Calculated properties

Crystal & Space group & System & Functional & Remark & Result \\
\hline
ordered MoS$_{0.5}$Te$_{1.5}$ & Imm2 & -1% biaxial strain in the (010) plane & optB88-vdW & - & calculated E$_{g}$ (direct) 0.459 eV \\
NbTa$_{2}$ & P$\bar{3}$m1 & - & GGA-PBEsol & - & unit cell dimension a 4.637 angstrom; c-axis lattice parameter 2.838 angstrom; mass per unit volume 14.29 g/cm3; average nearest-neighbor distance ⟨d$_{NN}$⟩ 2.822 angstrom \\
monoclinic InSe & - & +2.4% biaxial strain in the (001) plane & r2SCAN+rVV10 & - & minimum optical phonon frequency ω$_{min}$ at the Γ point (imaginary modes negative) 56.37 cm-1 \\
ZrV2N3 & I4/mmm & - & MACE-MPA-0 (machine-learned potential) & without LO-TO splitting & highest optical phonon frequency at Γ 522 cm-1 \\
PbBrI & - & free-standing 2D crystal & SevenNet-l3i5 (machine-learned potential) & - & average in-plane Young's modulus of the sheet 13.09 N/m \\
TiW & Cmmm & - & PBEsol+SOC & - & DOS near E$_{F}$ (about ±0.2 eV) 1.247 states/eV per atom; Fermi velocity averaged over the Fermi surface 4.170 10⁵ m/s \\
LiInW$_{2}$O$_{8}$ & C2/c & +1.5% shear strain between [100] and [010] & HSE06@PBE & - & calculated E$_{g}$ (direct) 5.013 eV \\
ordered Zr$_{0.25}$Ti$_{0.75}$Si$_{2}$ & Amm2 & - & r²SCAN & - & formation energy from the elements -0.56 eV atom⁻¹ \\
ordered Ge$_{0.2}$Si$_{0.8}$C & R3m & - & GGA-PBEsol & - & formation energy from the elements -0.14 eV atom⁻¹ \\
SbFeO$_{2}$F$_{2}$ & C2/c & at 4 GPa & HSE03 & - & calculated energy band gap 2.05 eV \\
RbYTiO4 & I4mm & - & MACE-MPA-0 (machine-learned potential) & - & minimum optical phonon frequency ω$_{min}$ at the Γ point (imaginary modes negative) -125.7 cm-1 \\
Fe$_{3}$Co$_{2}$Ni$_{3}$ & P$\bar{4}$m2 & - & PET-OMat-S (machine-learned potential) & - & average volume per atom 11.2 A^3/atom \\